DFT results

Task: estimate the DFT (r2SCAN) result for a (11-20)-oriented PdPtF6 surface [R-3] (slab thickness = 10.5 Å).
Answer: IP 8.27 eV

Q: What does DFT (PBEsol) give for a (010)-oriented Sr2CuO3 surface [Immm] (slab thickness = 5.9 Å)?
A: The average nearest-neighbor distance is 2.098 Å, the distance between the top and bottom atomic planes of the slab is 3.948 Å and the minimum distance between any two atoms is 1.886 Å.

Task: estimate the PW91 result for RuCoAl2 [I4/mmm] (remark: doubtful).
Answer: electronic DOS in a window of about ±0.4 eV centered on the Fermi energy 0.490 states/eV per atom

Q: What does DFT (PBEsol) give for a (010)-oriented Mg4ZnO5 surface [Immm] (slab thickness = 4.2 Å)?
A: The surface energy per unit area is 0.96 J/m^2.

Task: estimate the DFT (PBEsol) result for Sn at the As position (site 2 of 2) in In4PAs3 [Amm2] (Sn doping level: 16.7%).
Answer: lattice parameter a 4.300 Å, b 8.673 Å, lattice parameter c 12.14 Å, ⟨dNN⟩ (dopant site, 4-fold coordination) 2.726 Å and per-atom volume change ΔV/V0 2.800 %

Q: What does DFT (r2SCAN) give for a (010)-oriented In4GaAs2Sb3 surface [Cm] (slab thickness = 6.7 Å)?
A: The calculated band gap is 0.49 eV.

Task: estimate the MACE-MPA-0 (machine-learned potential) result for a neutral Si-on-Sn antisite in Sn2SiGeO8 [Immm] (24 atoms per supercell, pure elements as reference).
Answer: energy of formation -1.93 eV

Task: estimate the DFT (r2SCAN) result for a neutral F interstitial in Si5C [Imm2] (30-atom cell).
Answer: electronic DOS in a window of about ±0.4 eV centered on the Fermi energy 0.110 states/eV per atom